{"compound": "cubic Fe₁₁Si₅", "space_group": "Pm3̄m, No. 221", "system": "Pt_Fe defect (next to 3 Fe and 5 Si), substituted fraction x = 1/22", "method": "DFT-PBEsol", "substitution energy [eV]": 0.4}